ZrTi2InB (P2/m, #10) by r2SCAN → a-axis length 4.367 Å, unit cell dimension b 4.367 Å, lattice constant c 4.598 Å
MgLa3AlS7 (P6_3, #173), P(S) center (site 3 of 3), 1 in 14 by r2SCAN → ΔE_sub 3.09 eV